Computed values

We ran BEEF-vdW on the (010) surface of MgSc6Cu5 in Cmmm (20.8 Å film) and found that its density of electronic states g(E) within roughly 0.2 eV on either side of the Fermi level is 0.829 states/eV per atom.
When tetragonal LaPd4Ge2(001) surface in P4_2/mnm (7.9 Å thin film) is calculated with HSE06 hybrid DFT, the density of electronic states g(E) within roughly 0.2 eV on either side of the Fermi level is 0.634 states/eV per atom.
We ran rev-vdW-DF2 on rhombohedral HgSnBi2(11-20) surface in R-3m (6.6 Å thin film) (remark: doubtful) and found that its density of electronic states g(E) within roughly 0.2 eV on either side of the Fermi level is 0.513 states/eV per atom.
When the (001) surface of NiSeS in P213 (8.5 Å film) is calculated with r2SCAN+rVV10, the density of electronic states g(E) within roughly 0.2 eV on either side of the Fermi level is 0.631 states/eV per atom.